With r²SCAN, we obtain for V8SiGe3 (space group P422, no. 89) a volume of 13.7 Å³/atom.

Calculations on BaMg2SbBi (space group P3m1, no. 156) with LDA yield a volume of 31.5 Å³/atom.

With r²SCAN, we obtain for Cs3RbS2 (space group P-4m2) (at 0.5 GPa) a volume of 42.6 Å³/atom.

Calculations on InIr5 (space group P-62m, no. 189) with PET-OMAD-S (machine-learned potential) yield a volume of 14.9 Å³/atom.